First-principles data

clean TiN(100) slab, S atom (in SH; bonded to H, and to 2 Ti of the surface) of the adsorbed product of the step H2S → SH* + H* (H2S dissociates at a bond to H), coverage 0.86 per nm²; PBEsol ΔSCF on r²SCAN+rVV10 geometries (remark: not checked against measurements; the product may have lower forms); S 2p3/2 BE shift from S with 2 bonded H neighbors in H2S vapor (WF of the adsorbate-free surface added): -5.49 eV